Simulation summary

Q: What does r²SCAN+rVV10 give for the reaction Si-H + HBr → Si-Br + H2 of one molecule with one Si-H bond in amorphous Si46N32C26H28 (SiCN:H, [H] = 21 at.%) (at one 1.49 Å bond picked for a low transition state, with the attacked Si bonded to H at 1.49, N at 1.81, C at 1.94 and C at 2.13 Å, and the leaving H to 1 Si, in the product) (remark: the glass is a bond-switching model)?
A: The r(Si_attacked–Br_molecule) is 2.35 Å.

Task: estimate the r²SCAN+rVV10 result for the reaction Si-CH3 + HBr → Si-Br + CH4 of one molecule with one Si-CH3 bond in amorphous hydrogenated silicon carbide (a-SiC:H) containing 42 at.% hydrogen (Si40C44H60 model) (at one 1.89 Å bond picked for a low product, with the attacked Si bonded to 4 C, and the leaving C to 3 H and 1 Si at angles of 104°, 109° and 122° to the bond, in the product) (remark: the glass is a bond-switching model).
Answer: r(Si_attacked–Br_molecule) 2.31 Å